Simulation summary

| crystal | system | method | result |
|---|---|---|---|
| isolated system of one neutral sulfur atom and one neutral manganese atom | putative electronic ground state | scalar-relativistic r2SCAN | energy of the highest occupied orbital at an internuclear distance of 0.2 Å -5.10 eV; energy of the highest occupied orbital at an internuclear distance of 0.25 Å -3.70 eV; energy of the highest occupied orbital at an internuclear distance of 0.3 Å -3.23 eV; energy of the highest occupied orbital at an internuclear distance of 0.35 Å -3.02 eV; energy of the highest occupied orbital at an internuclear distance of 0.4 Å -3.98 eV; energy of the highest occupied orbital at an internuclear distance of 0.45 Å -4.34 eV |
| an isolated pair of neutral P and Ni atoms | lowest electronic state found | scalar-relativistic r2SCAN | energy of the highest occupied orbital at an internuclear distance of 1.8 Å -4.99 eV |